First-principles data

Within DFT (r2SCAN), Sr5(BO3)3Br [C2221, no. 20] is found to have an electron band mass of 0.53 m_0.
Within DFT (r2SCAN), La2MnPt3Sb4 [P-4m2] is found to have a lanthanum 5d density of states at the Fermi energy per eV per lanthanum atom of 0.41, a lanthanum 4f density of states at the Fermi energy per eV per lanthanum atom of 0.074, a manganese 3d density of states at the Fermi energy per eV per manganese atom of 0.45, a platinum 5d density of states at the Fermi energy per eV per platinum atom of 0.20, an antimony 5s density of states at the Fermi energy per eV per antimony atom of 0.036 and an antimony 5p density of states at the Fermi energy per eV per antimony atom of 0.19.
Within DFT (r2SCAN), LiCeGe2 [Pnma] is found to have a real part ε1 of the complex permittivity for 633 nm light of 11 and a dielectric loss factor ε″ at 633 nm wavelength of 16.
Within DFT (r2SCAN), Ag2HfF8 [P-3m1, no. 164] is found to have a first-neighbor distance r(Hf–F) of 2.00 Å and a first-neighbor distance r(Ag–F) of 2.08 Å.
Within r2SCAN with spin–orbit coupling, Heusler Ru2FeSn is found to have a total spin magnetisation (μ₀M_spin) of 0.85 T. In experiments on it, the saturation moment per atom is 0.825 μB (Heusler, 77 K, in a field of 7 kOe).
Mg3PtAu2Ga3 [P-62m, no. 189] was studied in DFT (r2SCAN), where its first-neighbor distance r(Pt–Ga) equals 2.59 Å, its first-neighbor distance r(Au–Ga) equals 2.68 Å and its first-neighbor distance r(Mg–Pt) equals 2.79 Å.
Within r2SCAN+rVV10, C20H22F4O6S2 [C2, no. 5] is found to have an atomic volume of 9.6 Å³ per atom.
Within r2SCAN+rVV10, LiLaIn2Cl6 [C2/m, no. 12] is found to have an average net Bader charge per Li atom of 0.92 e, an average net Bader charge per La atom of 2.10 e, an average net Bader charge per In atom of 0.81 e and an average net Bader charge per Cl atom of -0.77 e.
Within DFT (r2SCAN), Ti3CrGa2C2 [P3m1, no. 156] is found to have a modulus of rigidity of 117 GPa, a Young's modulus of 277 GPa, a Poisson ratio (ν) of 0.18, a density of 5.71 g cm⁻³, a bulk modulus under hydrostatic loading of 145 GPa and an AU of 0.01.
CsRhCdH6 [P312, no. 149] was studied in r2SCAN shifted to the HSE06 gap, where its energy at which direct absorption first reaches 1 per micrometre equals 4.15 eV, its calculated absorption onset relative to the band gap equals 0.76 eV, its energy at which direct absorption first reaches 10 per micrometre equals 4.43 eV, its direct contribution to the absorption coefficient at 589 nm equals 0.00 per μm and its ideal solar cell efficiency η (thickness L = 0.5 μm, direct absorption) equals 0.0 %.
Within r2SCAN+U, V3O4F2 [Pc, no. 7] is found to have a mean V Bader volume of 7.7 Å3, a mean O Bader volume of 12.3 Å3 and a mean F Bader volume of 11.5 Å3.
Within DFT (r2SCAN), Pu(BH4)3 [Fm-3c, no. 226] is found to have a first-neighbor distance r(B–H) of 1.23 Å and a first-neighbor distance r(Pu–H) of 2.37 Å.